Calculated properties

ordered In0.25Ga0.25Al0.5Br2 in P-3m1, trigonal
functional: HSE06
computed energy band gap: 3.61 eV

C5H5ClCuN2O3 in C2/c
functional: r²SCAN+rVV10
Pugh ratio (K/G): 2.30
compressional wave velocity: 4.14 km/s
shear sound velocity: 2.17 km/s
average sound velocity: 2.43 km/s
characteristic Debye temperature Θ: 331 K
κ$_{min}$: 0.99 W/mK